DFT results

compound; symmetry; case; functional; remark; result
AlGa4InN6; P3m1; -; MACE-MPA-0 (machine-learned potential); -; volume per atom 12.2 Å³/atom
MoLiKO4; Cm; -; LDA; doubtful: it includes the strain energy of another functional's geometry; heat of formation -2.27 eV atom⁻¹
Mn2SeTe; Cm; +2% biaxial strain in the (010) plane; PBEsol; -; magnetic moment per atom 0.00 μ_B/atom
half-Heusler FeNbSb; -; -; MS2; -; heat of formation -0.36 eV atom⁻¹
La2TaNbO8; P2; -1% uniaxial strain along [001]; PBEsol; -; "harmonic average of the effective mass of holes over crystal directions 1.820 m0; strain energy Es 0.833 meV atom⁻¹; uniaxial stress (tension positive) -1.799 GPa"
Ge3SiO8; P2; +1% biaxial strain in the (001) plane, other dimensions held; PBE; -; "strain energy Es 2.727 meV atom⁻¹; mean in-plane stress (negative in compression) 5.120 GPa"
Mo2WNb2; C2/m; +2.4% uniaxial strain along [010], other dimensions held; PBEsol; -; "DOS within ~0.2 eV of EF 0.540 states/eV per atom; strain energy Es 9.518 meV atom⁻¹; uniaxial stress (tension positive) 8.334 GPa"
ZrSi2; Fm-3m; -; PBEsol; doubtful: it includes the strain energy of another functional's geometry; energy per atom referenced to the Cmcm structure 932.0 meV atom⁻¹